DFT results

When Mn3Ti5 in P4/mmm is calculated with r²SCAN, the reflectance trough wavelength is 570 nm and the reflectance at the local minimum of the reflection spectrum is 53 %.
We ran r2SCAN+rVV10 on AgMgSnSe4 in Imma and found that its reflectance trough wavelength is 580 nm and its reflectance at the local minimum of the reflection spectrum is 17 %.
We ran r²SCAN on CuNb3C in Cmcm and found that its reflectance trough wavelength is 390 nm and its reflectance at the local minimum of the reflection spectrum is 44 %.
We ran r²SCAN on BiRh2Mg in P4/mmm and found that its reflectance trough wavelength is 650 nm and its reflectance at the local minimum of the reflection spectrum is 52 %.
We ran r²SCAN on Sc3ZrCo2 in Pmc21 and found that its reflectance trough wavelength is 570 nm and its reflectance at the local minimum of the reflection spectrum is 50 %.
We ran r²SCAN on SnZn2Sc5 in I4/mcm and found that its reflectance trough wavelength is 600 nm and its reflectance at the local minimum of the reflection spectrum is 40 %.
We ran r²SCAN on Ga3AgCa2 in Fmmm and found that its reflectance trough wavelength is 430 nm and its reflectance at the local minimum of the reflection spectrum is 44 %.
When AuAl in Pnma is calculated with r²SCAN, the reflectance trough wavelength is 510 nm and the reflectance at the local minimum of the reflection spectrum is 61 %.